Computed values

1. a-In–Ga–Zn–O with cation ratio In:Ga:Zn = 1:4:1, O atom (neighbours Ga at 1.88 Å (which has 4 O), Ga at 1.95 Å (5 O), Ga at 1.96 Å (4 O); 3.83 Å from the defect) at an O vacancy holding one H (charge +1; as H on metal; the missing O was bonded to 2 Ga and 1 Zn; nearest metals Ga at 1.7 Å, Ga at 2.2 Å, Zn at 2.7 Å, Ga at 2.9 Å and Ga at 3.5 Å): LAK ΔSCF on r²SCAN geometries (remark: not checked against measurements; a learned potential made the glass; without the cell's charged background, about 0.2 eV higher per unit of positive charge) core-level O 1s binding-energy shift (relative to its element's mean in the defect-free film) 0.80 eV
2. amorphous Al2O3 on amorphous InGaZnO4, O atom (bonded to 1 H at 1.00 Å and 2 Ga at 1.80 to 2.00 Å; bonded to the added H; 2.4 Å into the amorphous InGaZnO4 from the interface) at an O vacancy with added 2 H (charge +4; 1.9 Å into the amorphous InGaZnO4 from the interface) in a stack: r²SCAN ΔSCF on HSE06 geometries (remark: atoms' shifts narrowly missed their lab check; one small model of the interface; includes a wider rearrangement of the stack; atoms move off their sites; the passivant doesn't stay bonded at the defect) core-level O 1s binding-energy shift (relative to the same atom without the defect) 2.96 eV
3. rutile TiO2, H-vacancy pair (H(i)–V(O)), charge +1, atom: O with 3 Ti at 1.84 to 2.01 Å, 3.9 Å from the defect: PBEsol ΔSCF on r²SCAN geometries (remark: such values missed their lab check; the H fills the vacancy) core-level O 1s binding-energy shift (relative to the perfect crystal) 0.20 eV
4. amorphous Ga-Zn oxide (Ga:Zn = 1:2), O atom (neighbours Ga at 1.89 Å (which has 4 O), Ga at 1.90 Å (4 O), Zn at 2.07 Å (4 O)), defect-free, quenched sample 7: HSE06 ΔSCF on r²SCAN geometries (remark: not checked against measurements; a learned potential made the glass) core-level O 1s binding-energy shift (relative to its element's mean in the defect-free film) 0.29 eV
5. monoclinic ZrO2 (P21/c, monoclinic), Si-Ge pair (Si(Zr)–Ge(Zr)), charge 0, atom: O with 1 Si at 1.67 Å and 2 Zr at 2.34 to 2.38 Å, 1.7 Å from the defect: PBEsol ΔSCF on r²SCAN geometries (remark: such values missed their lab check) core-level O 1s binding-energy shift (relative to the same site in the perfect crystal) 0.20 eV, core-level O 1s binding-energy shift (relative to the mean over O's sites in the perfect crystal) 0.43 eV
6. gaseous dichlorodioxochromium (CrO2Cl2), O atom (bonded to Cr; one of 2 alike), single molecule in vacuum: all-electron r²SCAN ΔSCF on r²SCAN+rVV10 geometries core-level O 1s binding-energy shift (relative to O bonded to 2 H in gaseous H2O) -1.12 eV
7. hydroxylated h-La2O3(0001) with 10.0 OH nm⁻², surface O atom (bonded to 2 H and La; donating an H bond to O; 0.7 Å above the adsorbate-free surface's top heavy atom) beside reacted SiHCl3 (split into Cl2HSi (on O) and Cl (on La)), surface coverage 0.83 nm⁻²: PBEsol ΔSCF on r²SCAN+rVV10 geometries (remark: its lab check passed, but had no case like this; one of several forms of this termination; the surface is metastable, as it has a lower form; the substrate's O line converged slowly; other products may be lower; a little less sure, as it converged slowly) core-level O 1s binding-energy shift (relative to the substrate's own line) 3.71 eV
8. amorphous In-Ga-Zn oxide (In:Ga:Zn = 3:2:1), O atom (of a hydroxyl; neighbours In at 2.12 Å (which has 6 O), In at 2.26 Å (6 O); H at 0.976 Å; 0.98 Å from the defect) at interstitial H (charge +1; as a hydroxyl; nearest metals Ga at 2.5 Å, In at 2.6 Å, In at 2.7 Å, In at 2.8 Å and In at 2.8 Å): r²SCAN ΔSCF (remark: a learned potential made the glass; without the cell's charged background, about 0.2 eV higher per unit of positive charge) core-level O 1s binding-energy shift (relative to its element's mean in the defect-free film) 1.10 eV
9. a-In–Ga–Zn–O with cation ratio In:Ga:Zn = 1:2:1, O atom (neighbours Ga at 1.83 Å (which has 5 O), Ga at 1.89 Å (5 O), Zn at 1.98 Å (4 O); 2.36 Å from the defect) at an O vacancy with one H 2.3 Å away (charge -1; as H on metal; the missing O was bonded to 1 In, 2 Ga and 1 Zn; the metals nearest to the vacant site are Ga at 1.6 Å, In at 1.7 Å, Ga at 2.5 Å, Zn at 2.6 Å and In at 3.7 Å): LAK ΔSCF on r²SCAN geometries (remark: not checked against measurements; a learned potential made the glass; metals trap two of the electrons, and in HSE06 such forms are almost never as stable as charge +1; without the cell's charged background, about 0.2 eV higher per unit of positive charge) core-level O 1s binding-energy shift (relative to its element's mean in the defect-free film) -0.44 eV
10. o-Hf0.5Zr0.5O2(100) on a-SiO2, O atom (bonded to 1 Si at 1.58 Å and 1 Hf at 2.07 Å with an angle of 97°; 4.7 Å from the defect's centre; 0.5 Å into the amorphous SiO2 from the interface) at an O vacancy (charge -2; 3.0 Å into the orthorhombic Hf0.5Zr0.5O2 from the interface) in a stack: PBEsol ΔSCF on HSE06 geometries (remark: atoms' shifts narrowly missed their lab check; one small model of the interface; the alloy is an ordered stand-in; includes this model's interface dipole) core-level O 1s binding-energy shift (relative to the mean line inside the orthorhombic Hf0.5Zr0.5O2 without the defect) -0.45 eV, initial-state part of the O 1s shift (relative to the mean line inside the orthorhombic Hf0.5Zr0.5O2 without the defect) -1.23 eV, final-state (screening) part of the O 1s shift (relative to the mean line inside the orthorhombic Hf0.5Zr0.5O2 without the defect) 0.78 eV
11. cubic Y2O3 (Ia-3), Al on Y's site next to Ge on Y's site, charge +1, on the Y site with 6 O at 2.28 Å and the Y site with 6 O at 2.25 to 2.33 Å, atom: O with 1 Ge at 1.78 Å and 2 Y at 2.37 to 2.38 Å, 1.8 Å from the defect: r²SCAN ΔSCF (remark: such values missed their lab check) core-level O 1s binding-energy shift (relative to the perfect crystal) 0.83 eV, initial-state part of the O 1s shift (relative to the perfect crystal) 0.81 eV, final-state (screening) part of the O 1s shift (relative to the perfect crystal) 0.02 eV
12. Hf0.5Zr0.5O2/SiO2 on a (001)-oriented silicon substrate, O atom (bonded to 2 Si at 1.61 to 1.70 Å with an angle of 160°; 1.7 Å from the defect's centre; at the Si/SiO2 interface at the channel's lower face) at a Si dangling bond (backed by two Si and one O) (charge -1; 0.1 Å into the Si from the Si/SiO2 interface at the channel's lower face) in a stack: PBEsol ΔSCF on HSE06 geometries (remark: atoms' shifts narrowly missed their lab check; one small model of the interface) core-level O 1s binding-energy shift (relative to the mean line inside the amorphous SiO2 on the channel's upper face without the defect) -2.07 eV, initial-state part of the O 1s shift (relative to the mean line inside the amorphous SiO2 on the channel's upper face without the defect) -0.82 eV, final-state (screening) part of the O 1s shift (relative to the mean line inside the amorphous SiO2 on the channel's upper face without the defect) -1.25 eV
13. amorphous In-Ga-Zn oxide (In:Ga:Zn = 10:1:1), O atom (neighbours In at 2.15 Å (which has 5 O), In at 2.16 Å (5 O), In at 2.16 Å (4 O), In at 2.52 Å (5 O); 2.48 Å from the defect) at an O vacancy holding one H (charge -1; as H on metal; the missing O was bonded to 3 In and 1 Ga; nearest metals In at 1.8 Å, Ga at 1.9 Å, In at 2.4 Å, In at 2.8 Å and In at 3.4 Å): LAK ΔSCF on r²SCAN geometries (remark: not checked against measurements; a learned potential made the glass; it may ionize in a larger cell; metals trap two of the electrons, and in HSE06 such forms are almost never as stable as charge +1; without the cell's charged background, about 0.2 eV higher per unit of positive charge) core-level O 1s binding-energy shift (relative to its element's mean in the defect-free film) -0.24 eV
14. β-phase Ga2O3(-201) with an amorphous Al2O3 overlayer, O atom (bonded to 2 Al at 1.78 to 1.83 Å and 1 Ga at 2.17 Å; 2.5 Å from the defect's centre; 0.9 Å into the amorphous Al2O3 from the interface) at an O vacancy (charge 0; 1.0 Å into the amorphous Al2O3 from the interface) in a stack: HSE06 ΔSCF (remark: atoms' shifts narrowly missed their lab check; one small model of the interface; the glass has partly ordered; includes this model's interface dipole) core-level O 1s binding-energy shift (relative to the mean line inside the β-Ga2O3 without the defect) -0.36 eV
15. SiO2 on 4H-SiC(0001) and (000-1), O atom (bonded to 2 Si at 1.60 to 1.61 Å with an angle of 150°; 3.1 Å from the defect's centre; 3.6 Å into the amorphous SiO2 from the interface at the Si face (0001) of 4H-SiC) at an O vacancy with added 2 H (charge 0; 1.0 Å into the amorphous SiO2 from the interface at the Si face (0001) of 4H-SiC) in a stack: PBEsol ΔSCF on HSE06 geometries (remark: atoms' shifts narrowly missed their lab check; one small model of the interface) core-level O 1s binding-energy shift (relative to the mean line inside the amorphous SiO2 without the defect) -0.40 eV, initial-state part of the O 1s shift (relative to the mean line inside the amorphous SiO2 without the defect) -0.23 eV, final-state (screening) part of the O 1s shift (relative to the mean line inside the amorphous SiO2 without the defect) -0.17 eV
16. amorphous Ga-Zn oxide (Ga:Zn = 5:1), O atom (of those within 4 Å) whose 1s level changes most at interstitial H (charge -1): r²SCAN ΔSCF (remark: not checked against measurements; a learned potential made the glass; without the cell's charged background, about 0.2 eV higher per unit of positive charge; some sites include a lasting rearrangement of the glass; most sites probably have a lower form) core-level O 1s binding-energy shift (relative to its element's mean in the defect-free film, mean over 32 sites) -0.48 eV, core-level O 1s binding-energy shift (relative to its element's mean in the defect-free film, lowest of 32 sites) -1.41 eV, core-level O 1s binding-energy shift (relative to its element's mean in the defect-free film, highest of 32 sites) 0.80 eV, core-level O 1s binding-energy shift (relative to its element's mean in the defect-free film, mean over the 8 sites where it's bonded to 2 Ga and 1 Zn) -0.73 eV, core-level O 1s binding-energy shift (relative to its element's mean in the defect-free film, mean over the 18 sites where it's bonded to 3 Ga) -0.35 eV, core-level O 1s binding-energy shift (relative to its element's mean in the defect-free film, mean over the 4 sites where it's bonded to 3 Ga and 1 Zn) -0.26 eV